amorphous In-Ga oxide (In:Ga = 1:2), O atom (neighbours Ga at 1.85 Å (which has 4 O), Ga at 1.89 Å (4 O), Ga at 2.05 Å (5 O); 2.8 Å from the defect) at an O vacancy (charge +2; the missing O was bonded to 1 In and 2 Ga; nearest metals In at 2.1 Å, Ga at 2.2 Å, Ga at 2.4 Å, Ga at 3.0 Å and Ga at 3.7 Å); r2SCAN with half a core hole (remark: such values missed their lab check; a learned potential made the glass; includes a lasting rearrangement of the glass); chemical shift of the O K absorption edge onset vs. the same atom with the defect absent 0.46 eV; change in oxygen K-edge X-ray absorption centroid energy from that of the same atom without the defect 0.17 eV
amorphous Ga-Zn mixed oxide with a molar Ga-to-Zn ratio of 1:2, O atom (neighbours Ga at 1.84 Å (which has 4 O), Zn at 1.89 Å (4 O), Ga at 1.90 Å (4 O); 2.04 Å from the defect) at an O vacancy (charge +2; the missing O was bonded to 1 Ga and 2 Zn; nearest metals Zn at 1.9 Å, Ga at 2.2 Å, Zn at 2.6 Å, Ga at 3.2 Å and Ga at 3.9 Å); LAK with a full core hole on r2SCAN geometries (remark: such values missed their lab check; a learned potential made the glass; includes a lasting rearrangement of the glass); chemical shift of the O K absorption edge onset vs. the same atom with the defect absent 0.88 eV; change in oxygen K-edge X-ray absorption centroid energy from that of the same atom without the defect 0.06 eV
amorphous In-Ga mixed oxide with a molar In-to-Ga ratio of 2:1, O atom (neighbours Ga at 1.97 Å (which has 6 O), In at 2.06 Å (5 O), In at 2.22 Å (6 O), Ga at 2.30 Å (5 O); 2.05 Å from the defect) at an O vacancy (charge +2; the missing O was bonded to 2 In and 1 Ga; nearest metals In at 2.2 Å, In at 2.2 Å, Ga at 2.9 Å, In at 3.1 Å and Ga at 3.2 Å); LAK with a full core hole on r2SCAN geometries (remark: such values missed their lab check; a learned potential made the glass); chemical shift of the O K absorption edge onset vs. the same atom with the defect absent -1.02 eV; change in oxygen K-edge X-ray absorption centroid energy from that of the same atom without the defect -0.51 eV
a-InGaZnO4 (cooling rate 3 K/ps), O atom (neighbours Ga at 1.86 Å (which has 4 O), Ga at 1.89 Å (4 O), In at 2.17 Å (4 O); 2.4 Å from the defect) at an O vacancy (charge 0; the missing O was bonded to 2 In and 1 Ga; nearest metals In at 1.4 Å, In at 2.3 Å, Ga at 2.4 Å, In at 3.1 Å and Zn at 3.2 Å); r2SCAN with half a core hole (remark: such values missed their lab check; a learned potential made the glass); chemical shift of the O K absorption edge onset vs. the same atom with the defect absent -0.51 eV; change in oxygen K-edge X-ray absorption centroid energy from that of the same atom without the defect 0.05 eV
amorphous InGaZnO_x (In/Ga/Zn molar ratio 2/3/1), O atom (neighbours Zn at 2.01 Å (which has 3 O), In at 2.12 Å (5 O), In at 2.15 Å (6 O), In at 2.30 Å (6 O); 2.71 Å from the defect) at an O vacancy (charge 0; the missing O was bonded to 2 In, 1 Ga and 1 Zn; nearest metals Zn at 1.6 Å, Ga at 1.7 Å, In at 2.4 Å, In at 2.6 Å and In at 3.5 Å); r2SCAN with a full core hole (remark: such values missed their lab check; a learned potential made the glass); chemical shift of the O K absorption edge onset vs. the same atom with the defect absent 0.00 eV; change in oxygen K-edge X-ray absorption centroid energy from that of the same atom without the defect 0.00 eV
amorphous In-Ga-Zn oxide (In:Ga:Zn = 4:1:1), O atom (neighbours Zn at 1.93 Å (which has 4 O), In at 2.11 Å (6 O), In at 2.15 Å (5 O), In at 2.53 Å (4 O); 3.1 Å from the defect) at an O vacancy (charge 0; the missing O was bonded to 4 In; nearest metals In at 1.8 Å, In at 2.1 Å, In at 2.2 Å, In at 2.8 Å and In at 3.5 Å); LAK with a full core hole on r2SCAN geometries (remark: such values missed their lab check; a learned potential made the glass; includes a lasting rearrangement of the glass); chemical shift of the O K absorption edge onset vs. the same atom with the defect absent -0.80 eV; change in oxygen K-edge X-ray absorption centroid energy from that of the same atom without the defect -0.15 eV
amorphous In-Ga-Zn oxide (In:Ga:Zn = 3:2:1), O atom (neighbours Ga at 1.86 Å (which has 4 O), In at 2.16 Å (5 O), In at 2.46 Å (6 O); 2.06 Å from the defect) at an O vacancy (charge +2; the missing O was bonded to 2 In and 1 Ga; nearest metals Ga at 2.1 Å, In at 2.4 Å, In at 2.4 Å, In at 3.5 Å and Ga at 3.7 Å); LAK with a full core hole on r2SCAN geometries (remark: such values missed their lab check; a learned potential made the glass); chemical shift of the O K absorption edge onset vs. the same atom with the defect absent -0.77 eV; change in oxygen K-edge X-ray absorption centroid energy from that of the same atom without the defect -0.23 eV
amorphous InGaZnO_x (In/Ga/Zn molar ratio 1/4/1), O atom (neighbours Ga at 1.86 Å (which has 4 O), Ga at 1.96 Å (3 O), In at 2.14 Å (6 O); 2.28 Å from the defect) at an O vacancy (charge 0; the missing O was bonded to 3 Ga; nearest metals Ga at 1.2 Å, Ga at 1.7 Å, Ga at 3.0 Å, Zn at 3.1 Å and Ga at 3.5 Å); r2SCAN with a full core hole (remark: such values missed their lab check; a learned potential made the glass); chemical shift of the O K absorption edge onset vs. the same atom with the defect absent 0.13 eV; change in oxygen K-edge X-ray absorption centroid energy from that of the same atom without the defect -0.28 eV
amorphous In-Ga-Zn oxide (In:Ga:Zn = 1:3:2), O atom (neighbours Ga at 1.85 Å (which has 4 O), Zn at 2.07 Å (5 O), In at 2.09 Å (5 O); 2.43 Å from the defect) at an O vacancy (charge +2; the missing O was bonded to 1 In and 2 Ga; nearest metals Ga at 2.4 Å, In at 2.5 Å, Ga at 2.5 Å, Zn at 2.9 Å and Zn at 3.3 Å); LAK with a full core hole on r2SCAN geometries (remark: such values missed their lab check; a learned potential made the glass); chemical shift of the O K absorption edge onset vs. the same atom with the defect absent -0.98 eV; change in oxygen K-edge X-ray absorption centroid energy from that of the same atom without the defect -0.04 eV
amorphous In-Zn mixed oxide with a molar In-to-Zn ratio of 1:5, O atom (neighbours Zn at 1.95 Å (which has 4 O), Zn at 1.98 Å (4 O), In at 2.13 Å (5 O), In at 2.28 Å (5 O); 2.48 Å from the defect) at an O vacancy (charge 0; the missing O was bonded to 2 In and 2 Zn; nearest metals Zn at 1.7 Å, In at 1.9 Å, In at 2.3 Å, Zn at 2.3 Å and Zn at 2.9 Å); LAK with a full core hole on r2SCAN geometries (remark: such values missed their lab check; a learned potential made the glass; it may ionize in a larger cell); chemical shift of the O K absorption edge onset vs. the same atom with the defect absent -0.15 eV; change in oxygen K-edge X-ray absorption centroid energy from that of the same atom without the defect -0.21 eV
amorphous In-Ga mixed oxide with a molar In-to-Ga ratio of 1:1, O atom (neighbours In at 2.08 Å (which has 5 O), In at 2.10 Å (6 O), In at 2.13 Å (5 O); 2.38 Å from the defect) at an O vacancy (charge +2; the missing O was bonded to 3 In and 1 Ga; nearest metals In at 2.1 Å, Ga at 2.2 Å, In at 2.3 Å, In at 2.6 Å and Ga at 3.4 Å); r2SCAN with a full core hole (remark: such values missed their lab check; a learned potential made the glass); chemical shift of the O K absorption edge onset vs. the same atom with the defect absent -0.48 eV; change in oxygen K-edge X-ray absorption centroid energy from that of the same atom without the defect 0.28 eV